DFT results

- rhombohedral MnBi$_2$Te$_4$ (space group R$\bar{3}$m): PBE+D3(BJ) magnetic moment 0.71 μB/atom